Crystal & Symmetry & System & Functional & ΔE_f [eV] \\
\hline
W3O8 & Cmmm, No. 65 & neutral O vacancy, oxygen-rich environment & r²SCAN & 4.6 \\
Sc2GeS & R-3m, No. 166 & neutral S vacancy, sulfur-rich environment & r2SCAN+rVV10 & 5.1 \\